We ran PW6B95-D3(BJ)//ωB97X-D3(BJ) on the gas-phase ligand-exchange reaction TaBr5 + SiCl4 → TaBr4Cl + SiBrCl3 (remark: not checked against measurements) and found that its activation enthalpy ΔH‡ at 298 K for the singlet pathway from isolated reactants is 80.5 kJ mol⁻¹.
When the gas-phase reaction Si(nPr)Cl3 + NH3 → SiCl3(NH2) + C3H8 is calculated with ωB97M(2)//PBE0-D3(BJ) (remark: not checked against measurements; the barrier from the reactants' complex may be much higher), the apparent enthalpy barrier of the single step at 298 K, relative to infinitely separated reactants is 214.3 kJ mol⁻¹.
When the gas-phase reaction SiH2I2 + H2O → SiHI2(OH) + H2 is calculated with ωB97M-V//PBE0-D3(BJ) (remark: not checked against measurements; the barrier from the reactants' complex may be much higher), the apparent enthalpy barrier of the single step at 298 K, relative to infinitely separated reactants is 134.5 kJ mol⁻¹, the one-step Gibbs activation energy at 298 K and 1 bar with respect to the free reactants is 177 kJ mol⁻¹, the one-step Gibbs activation energy at 500 K and 1 bar with respect to the free reactants is 207 kJ mol⁻¹ and the one-step Gibbs activation energy at 700 K and 1 bar with respect to the free reactants is 236 kJ mol⁻¹.
We ran PBE0-D3(BJ) on the gas-phase reaction Al(iPr-amd)(CH3)2 → Al(CH3CH(CH2)NC(CH3)NCH(CH3)CH3)(CH3) + CH4 (iPr-amd: N,N'-diisopropylacetamidinate) (remark: the same calculation in ωB97M-V missed its lab check on main-group barriers) and found that its single-step activation enthalpy at 298 K is 268.2 kJ mol⁻¹ and its Eyring activation entropy at 298 K and 1 bar (single step) is -18 J/(mol K).
We ran ωB97M-V//ωB97X-D3(BJ) on the gas-phase abstraction pathway from Ga(CH3)3 + Cl to Ga(CH2)(CH3)2 + HCl (remark: this method missed its lab check on activation energies; the saddle lies below the separated products) and found that its ΔH‡ (298 K, doublet path, vs. separated reactants) is -27.0 kJ mol⁻¹.
We ran ωB97M-V//PBE0-D3(BJ) on the gas-phase reaction InMe2(OiPr) + H2O → InMe(OH)(OiPr) + CH4 (remark: not checked against measurements; the barrier from the reactants' complex may be much higher) and found that its apparent enthalpy barrier of the single step at 298 K, relative to infinitely separated reactants is 58.0 kJ mol⁻¹, its one-step Gibbs activation energy at 298 K and 1 bar with respect to the free reactants is 104 kJ mol⁻¹, its one-step Gibbs activation energy at 500 K and 1 bar with respect to the free reactants is 136 kJ mol⁻¹ and its one-step Gibbs activation energy at 700 K and 1 bar with respect to the free reactants is 168 kJ mol⁻¹.
We ran r2SCAN-D4//PBE0-D3(BJ) on the gas-phase reaction TeH(NMe2) → Te + HNMe2 (remark: not checked against measurements; the products need a change of spin) and found that its single-step enthalpy barrier at 298 K is 123.3 kJ mol⁻¹.
We ran r2SCAN-D4//PBE0-D3(BJ) on the gas-phase reaction Zr(NMe2)(OMe)3 → ZrH(OMe)3 + MeN=CH2 (remark: not checked against measurements; the saddle lies below the separated products) and found that its single-step enthalpy barrier at 298 K is 162.5 kJ mol⁻¹.
When the gas-phase ligand exchange GaF3 + SiH2Cl2 → GaClF2 + SiH2ClF is calculated with CCSD(T)//ωB97X-D3(BJ) (remark: not checked against measurements; its basis overbinds saddles with such heavy atoms, so the barrier is probably too low), the activation enthalpy ΔH‡ at 298 K for the singlet pathway from isolated reactants is -30.2 kJ mol⁻¹.
We ran ωB97M(2)//PBE0-D3(BJ) on the gas-phase reaction SiH3(NHiPr) → SiH3(NH2) + propene (remark: not checked against measurements) and found that its single-step enthalpy barrier at 298 K is 300.1 kJ mol⁻¹.
When the gas-phase reaction In(acac)3 + HF → InF(acac)2 + Hacac (acac: acetylacetonato) is calculated with PBE0-D3(BJ) (remark: not checked against measurements; the saddle lies below the separated products; the barrier from the reactants' complex may be much higher), the apparent enthalpy barrier of the single step at 298 K, relative to infinitely separated reactants is 9.6 kJ mol⁻¹ and the entropy of the transition state relative to the separated reactants at 298 K and 1 bar, single step is -150 J/(mol K).
When the gas-phase abstraction SiCl4 + SiH3 → SiCl3 + SiH3Cl is calculated with ωB97M-V//ωB97X-D3(BJ) (remark: this method missed its lab check on activation energies), the ΔH‡ (298 K, doublet path, vs. separated reactants) is 70.9 kJ mol⁻¹.